According to CCSD(T)//ωB97X-D3(BJ), the dissociative attachment process e + CF3SO3H → H + CF3SO3⁻ in the gas phase (parent molecule: trifluoromethanesulfonic acid) (remark: not checked against measurements) has a 0 K thermochemical threshold energy of -0.67 eV.